formula	case	theory	remark	result
O vacancy with extra H near the In-terminated InP(001)/Al2O3 interface	0.1 Å into the amorphous Al2O3 from interface 1, the upper cation-terminated (001) face of InP against Al2O3	HISS	one site in one model; one charge is only metastable; includes a wider rearrangement of the stack; the same calculation in HSE06 missed its lab check	0/-1 trap level above the InP valence band edge 1.96 eV
H_i near HfO2/In-terminated InP(001)	4.3 Å into the amorphous HfO2 from interface 1, the upper cation-terminated (001) face of InP against HfO2, bonded to 1 O at charge +1, bonded to 3 Hf at charge -1	HISS	one site in one model; one charge is only metastable; includes a wider rearrangement of the stack; its depth differs with its charge; the same calculation in HSE06 missed its lab check	+1/-1 trap level above the InP valence band edge 2.23 eV